First-principles data

Calculations on gaseous CoBr3⁻ (quartet, anion of: cobalt tribromide) with ωB97X-D3(BJ) yield a Hirshfeld partial charge on cobalt of 0.22 e, a partial charge per Br atom (Hirshfeld) of -0.41 e, a spin population (Hirshfeld) of the cobalt atom of 2.68 and a Hirshfeld spin population per Br atom of 0.11.
Calculations on gaseous Co(CO)4 (name: tetracarbonylcobalt) with ωB97X-D3(BJ) yield a Hirshfeld partial charge on cobalt of -0.02 e, an algebraically smallest Hirshfeld charge of an individual carbon monoxide ligand of 0.00 e, a maximum Hirshfeld partial charge among the CO ligands of 0.02 e, a spin population (Hirshfeld) of the cobalt atom of 0.98, a minimum Hirshfeld spin population on a single CO ligand of 0.00 and a highest Hirshfeld spin population among the CO ligands of 0.01.
Calculations on gaseous Co(OMe)2⁺ (quintet, cation of: dimethoxocobalt) with ωB97X-D3(BJ) yield a Hirshfeld partial charge on cobalt of 0.86 e, a charge on each OCH3 ligand (Hirshfeld) of 0.07 e, a spin population (Hirshfeld) of the cobalt atom of 2.93 and a sum of Hirshfeld atomic spin populations within each methoxy group of 0.53.
With ωB97X-D3(BJ), we obtain for gaseous Co(CO)(NO)(OH2)⁺ (doublet, cation of: aqua(carbonyl)(nitrosyl)cobalt) a Hirshfeld partial charge on cobalt of 0.37 e, a net Hirshfeld charge on coordinated CO of 0.19 e, a Hirshfeld charge on the nitrosyl ligand of 0.15 e, a Hirshfeld charge on the aqua ligand of 0.29 e, a spin population (Hirshfeld) of the cobalt atom of 1.85 and a Hirshfeld spin population of the CO ligand of 0.00.